Task: estimate the r2SCAN meta-GGA result for a Cu-for-Ge substitution in GeSi₃ in P4̄m2, no. 115 (chemically ordered alloy) (remark: the spin is unsure).
Answer: unpaired electron number in the q = 0 state 1, unpaired electron number in the q = -1 state 0.0, unpaired electron number in the q = -2 state 1, local magnetic moment on the Cu atom in charge state 0, within its PAW sphere 0.13 Bohr magnetons and local magnetic moment on the Cu atom in charge state -2, within its PAW sphere 0.13 Bohr magnetons

Task: estimate the r2SCAN+rVV10 result for Fe on Mo's site in 3R-MoS2 in R3m.
Answer: unpaired electron number in the q = +1 state 1, unpaired electron number in the q = -1 state 3, unpaired electron number in the q = -2 state 4, local magnetic moment on the Fe atom in charge state +1, within its PAW sphere 0.94 Bohr magnetons, local magnetic moment on the Fe atom in charge state -1, within its PAW sphere 1.94 Bohr magnetons and local magnetic moment on the Fe atom in charge state -2, within its PAW sphere 2.73 Bohr magnetons

Task: estimate the r2SCAN meta-GGA result for Fe on Mg's site in rutile MgF2 in P42/mnm.
Answer: unpaired electron number in the q = +1 state 5, unpaired electron number in the q = 0 state 4, unpaired electron number in the q = -1 state 3, local magnetic moment on the Fe atom in charge state +1, within its PAW sphere 4.30 Bohr magnetons, local magnetic moment on the Fe atom in charge state 0, within its PAW sphere 3.71 Bohr magnetons and local magnetic moment on the Fe atom in charge state -1, within its PAW sphere 2.95 Bohr magnetons

Task: estimate the r2SCAN meta-GGA result for a W interstitial defect in β-gallia (remark: the spin is unsure; a lower state may be missing).
Answer: unpaired electron number in the q = +6 state 0.0, unpaired electron number in the q = +5 state 1, unpaired electron number in the q = +4 state 2, unpaired electron number in the q = +3 state 1, unpaired electron number in the q = +2 state 2 and local magnetic moment on the W atom in charge state +5, within its PAW sphere 0.86 Bohr magnetons